DFT results

Crystal, System, Functional, Remark, Result
non-crystalline In–Ga–Zn oxide with [In]:[Ga]:[Zn] = 1:1:4, "Zn atom (bonded to 4 O; 3.05 Å from the defect) at an O vacancy holding two H (charge 0; as two H on metals; the missing O was bonded to 4 Zn; nearest metals Zn at 1.9 Å, Zn at 2.0 Å, Zn at 2.1 Å, Zn at 2.1 Å and Zn at 3.7 Å)", HSE06 on r²SCAN geometries, such values missed their lab check; a learned potential made the glass; includes a lasting rearrangement of the glass, ⁶⁷Zn NQCC (C_Q) 17.0 MHz
amorphous InZnO_x (In/Zn = 1/1), "Zn atom (bonded to 5 O; 2.76 Å from the defect) at interstitial H (charge +1; as a hydroxyl; nearest metals Zn at 2.2 Å, Zn at 2.3 Å, In at 2.4 Å, Zn at 2.8 Å and In at 2.9 Å)", HSE06 on r²SCAN geometries, such values missed their lab check; a learned potential made the glass, ⁶⁷Zn NQCC (C_Q) -11.2 MHz
amorphous In-Ga-Zn oxide (In:Ga:Zn = 1:1:2), "Zn atom (bonded to 4 O; 1.79 Å from the defect) at an O vacancy (charge +2; the missing O was bonded to 1 In, 1 Ga and 2 Zn; nearest metals Zn at 1.8 Å, In at 2.3 Å, Zn at 2.5 Å, Zn at 3.0 Å and Ga at 3.1 Å)", LAK on r²SCAN geometries, such values missed their lab check; a learned potential made the glass; includes a lasting rearrangement of the glass, ⁶⁷Zn NQCC (C_Q) 36.7 MHz
InGaZnO4 with an amorphous structure, "Zn atom (bonded to 3 O and 1 H; to 4 O without the defect; 1.65 Å from the defect) at an O vacancy holding one H (charge -1; as H on metal; the missing O was bonded to 3 In and 1 Zn; nearest metals Zn at 1.6 Å, In at 2.0 Å, In at 2.3 Å, In at 2.5 Å and Ga at 3.6 Å)", r²SCAN, "such values missed their lab check; a learned potential made the glass; metals trap two of the electrons, and in HSE06 such forms are almost never as stable as charge +1", ⁶⁷Zn NQCC (C_Q) 11.1 MHz; quadrupole asymmetry parameter η 0.78
amorphous InZnO_x (In/Zn = 1/2), "Zn atom (bonded to 4 O at 1.90 to 2.05 Å), defect-free, quenched sample 1", r²SCAN, such values missed their lab check; a learned potential made the glass, ⁶⁷Zn NQCC (C_Q) -27.8 MHz; quadrupole asymmetry parameter η 0.76
amorphous Ga-Zn oxide (Ga:Zn = 1:1), "Zn atom (bonded to 4 O; 3.25 Å from the defect) at interstitial H (charge +1; as a hydroxyl; nearest metals Zn at 2.3 Å, Zn at 2.4 Å, Zn at 2.5 Å, Zn at 2.8 Å and Zn at 3.2 Å)", LAK on r²SCAN geometries, such values missed their lab check; a learned potential made the glass, ⁶⁷Zn NQCC (C_Q) -15.6 MHz
non-crystalline In–Ga–Zn oxide with [In]:[Ga]:[Zn] = 1:2:1, "Zn atom (bonded to 5 O at 1.97 to 2.28 Å), defect-free, quenched sample 2", HSE06 on r²SCAN geometries, such values missed their lab check; a learned potential made the glass, ⁶⁷Zn NQCC (C_Q) 22.9 MHz
amorphous InZnO_x (In/Zn = 2/1), "Zn atom (bonded to 4 O at 1.87 to 2.33 Å), defect-free, quenched sample 1", r²SCAN, such values missed their lab check; a learned potential made the glass, ⁶⁷Zn NQCC (C_Q) 35.7 MHz; quadrupole asymmetry parameter η 0.86
amorphous In-Ga-Zn oxide (In:Ga:Zn = 1:3:2), "Zn atom (bonded to 4 O; 3.18 Å from the defect) at an O vacancy holding one H (charge -1; as H on metal; the missing O was bonded to 1 In, 1 Ga and 1 Zn; nearest metals Zn at 1.5 Å, Ga at 1.6 Å, In at 2.4 Å, Ga at 3.1 Å and Zn at 3.3 Å)", r²SCAN, "such values missed their lab check; a learned potential made the glass; the structure isn't a minimum in HSE06; metals trap two of the electrons, and in HSE06 such forms are almost never as stable as charge +1", ⁶⁷Zn NQCC (C_Q) 20.1 MHz; quadrupole asymmetry parameter η 0.69
amorphous InZnO_x (In/Zn = 1/5), "Zn atom (bonded to 5 O; 3.51 Å from the defect) at interstitial H (charge +1; as a hydroxyl; nearest metals Zn at 2.4 Å, Zn at 2.5 Å, Zn at 2.5 Å, Zn at 2.6 Å and Zn at 2.7 Å)", HSE06 on r²SCAN geometries, "such values missed their lab check; a learned potential made the glass; includes a lasting rearrangement of the glass; the sign means little, as η is near 1", ⁶⁷Zn NQCC (C_Q) -9.1 MHz
non-crystalline In–Ga–Zn oxide with [In]:[Ga]:[Zn] = 2:1:1, "Zn atom (bonded to 4 O at 1.92 to 1.99 Å), defect-free, quenched sample 4", r²SCAN, such values missed their lab check; a learned potential made the glass, ⁶⁷Zn NQCC (C_Q) -4.8 MHz; quadrupole asymmetry parameter η 0.81
amorphous InZnO_x (In/Zn = 1/3), "Zn atom (bonded to 4 O; 3.19 Å from the defect) at interstitial H (charge -1; as a hydroxyl; nearest metals Zn at 2.3 Å, Zn at 2.4 Å, In at 2.7 Å, Zn at 2.7 Å and Zn at 2.8 Å)", HSE06 on r²SCAN geometries, "such values missed their lab check; a learned potential made the glass; it may ionize in a larger cell; metals trap two of the electrons, and in HSE06 such forms are almost never as stable as charge +1", ⁶⁷Zn NQCC (C_Q) -25.9 MHz
non-crystalline In–Ga–Zn oxide with [In]:[Ga]:[Zn] = 1:3:6, "Zn atom (bonded to 4 O; 3.72 Å from the defect) at an O vacancy holding one H (charge -1; as H on metal; the missing O was bonded to 2 Ga and 2 Zn; nearest metals Ga at 1.8 Å, Ga at 2.2 Å, Zn at 2.4 Å, Zn at 2.6 Å and Zn at 2.9 Å)", r²SCAN, "such values missed their lab check; a learned potential made the glass; metals trap two of the electrons, and in HSE06 such forms are almost never as stable as charge +1", ⁶⁷Zn NQCC (C_Q) 18.5 MHz; quadrupole asymmetry parameter η 0.74
non-crystalline In–Ga–Zn oxide with [In]:[Ga]:[Zn] = 2:1:3, "Zn atom (bonded to 5 O; to 6 O without the defect; 2.53 Å from the defect) at an O vacancy (charge +2; the missing O was bonded to 1 In, 1 Ga and 2 Zn; nearest metals Zn at 1.8 Å, In at 2.1 Å, Zn at 2.5 Å, Ga at 2.7 Å and Zn at 3.1 Å)", LAK on r²SCAN geometries, such values missed their lab check; a learned potential made the glass; includes a lasting rearrangement of the glass, ⁶⁷Zn NQCC (C_Q) -14.8 MHz
non-crystalline In–Ga–Zn oxide with [In]:[Ga]:[Zn] = 5:1:6, "Zn atom (bonded to 5 O; 3.06 Å from the defect) at interstitial H (charge -1; as a hydroxyl; nearest metals In at 2.2 Å, Zn at 2.4 Å, Zn at 2.5 Å, In at 2.5 Å and In at 2.9 Å)", HSE06 on r²SCAN geometries, "such values missed their lab check; a learned potential made the glass; metals trap two of the electrons, and in HSE06 such forms are almost never as stable as charge +1; includes a lasting rearrangement of the glass", ⁶⁷Zn NQCC (C_Q) 12.8 MHz
non-crystalline In–Ga–Zn oxide with [In]:[Ga]:[Zn] = 3:1:1, "Zn atom (bonded to 5 O; 3.14 Å from the defect) at an O vacancy holding one H (charge +1; as H on metal; the missing O was bonded to 2 In and 2 Zn; nearest metals Zn at 2.0 Å, In at 2.1 Å, In at 2.4 Å, Zn at 2.6 Å and Zn at 3.1 Å)", LAK on r²SCAN geometries, such values missed their lab check; a learned potential made the glass, ⁶⁷Zn NQCC (C_Q) -28.6 MHz
amorphous GaZnO_x (Ga/Zn = 1/2), "Zn atom (bonded to 4 O; 3.44 Å from the defect) at interstitial H (charge +1; as a hydroxyl; nearest metals Zn at 2.5 Å, Zn at 2.7 Å, Zn at 2.8 Å, Ga at 2.8 Å and Ga at 3.1 Å)", HSE06 on r²SCAN geometries, such values missed their lab check; a learned potential made the glass; includes a lasting rearrangement of the glass, ⁶⁷Zn NQCC (C_Q) 33.6 MHz
non-crystalline In–Ga–Zn oxide with [In]:[Ga]:[Zn] = 2:1:2, "Zn atom (bonded to 5 O; 3.58 Å from the defect) at interstitial H (charge -1; as H on metal; nearest metals Zn at 1.6 Å, Zn at 1.7 Å, Ga at 2.8 Å, Zn at 3.3 Å and Ga at 3.3 Å)", LAK on r²SCAN geometries, such values missed their lab check; a learned potential made the glass; usually not the lowest form at this charge, ⁶⁷Zn NQCC (C_Q) -23.0 MHz
non-crystalline In–Ga–Zn oxide with [In]:[Ga]:[Zn] = 10:1:1, "Zn atom (bonded to 4 O at 1.89 to 2.04 Å), defect-free, quenched sample 4", HSE06 on r²SCAN geometries, such values missed their lab check; a learned potential made the glass, ⁶⁷Zn NQCC (C_Q) -19.6 MHz
non-crystalline In–Ga–Zn oxide with [In]:[Ga]:[Zn] = 3:1:2, "Zn atom (bonded to 5 O; 3.92 Å from the defect) at an O vacancy holding two H (charge 0; as two H on metals; the missing O was bonded to 2 In, 1 Ga and 1 Zn; nearest metals In at 2.1 Å, In at 2.1 Å, Ga at 2.3 Å, Zn at 2.8 Å and Ga at 3.3 Å)", HSE06 on r²SCAN geometries, "such values missed their lab check; a learned potential made the glass; includes a lasting rearrangement of the glass; the sign means little, as η is near 1", ⁶⁷Zn NQCC (C_Q) -26.7 MHz
amorphous Ga-Zn oxide (Ga:Zn = 5:1), "Zn atom (bonded to 3 O; to 4 O without the defect; 1.56 Å from the defect) at an O vacancy (charge 0; the missing O was bonded to 2 Ga and 2 Zn; nearest metals Zn at 1.6 Å, Ga at 1.6 Å, Zn at 2.2 Å, Ga at 2.3 Å and Ga at 3.2 Å)", r²SCAN, such values missed their lab check; a learned potential made the glass, ⁶⁷Zn NQCC (C_Q) -10.2 MHz; quadrupole asymmetry parameter η 0.66
amorphous GaZnO_x (Ga/Zn = 1/5), "Zn atom (bonded to 4 O; 2.69 Å from the defect) at interstitial H (charge -1; as a hydroxyl; nearest metals Zn at 2.5 Å, Zn at 2.6 Å, Zn at 2.7 Å, Zn at 3.0 Å and Zn at 3.0 Å)", LAK on r²SCAN geometries, "such values missed their lab check; a learned potential made the glass; it may ionize in a larger cell; metals trap two of the electrons, and in HSE06 such forms are almost never as stable as charge +1", ⁶⁷Zn NQCC (C_Q) 13.9 MHz
non-crystalline In–Ga–Zn oxide with [In]:[Ga]:[Zn] = 4:2:3, "Zn atom (bonded to 4 O and 1 H; to 5 O without the defect; 1.99 Å from the defect) at an O vacancy holding two H (charge 0; as two H on metals; the missing O was bonded to 3 In and 1 Zn; nearest metals Zn at 2.1 Å, In at 2.2 Å, In at 2.3 Å, In at 2.5 Å and Zn at 3.1 Å)", r²SCAN, such values missed their lab check; a learned potential made the glass, ⁶⁷Zn NQCC (C_Q) -21.2 MHz; quadrupole asymmetry parameter η 0.45
non-crystalline In–Ga–Zn oxide with [In]:[Ga]:[Zn] = 5:1:3, "Zn atom (bonded to 4 O at 1.91 to 2.06 Å), defect-free, quenched sample 4", r²SCAN, "such values missed their lab check; a learned potential made the glass; the sign means little, as η is near 1", ⁶⁷Zn NQCC (C_Q) 17.5 MHz; quadrupole asymmetry parameter η 0.90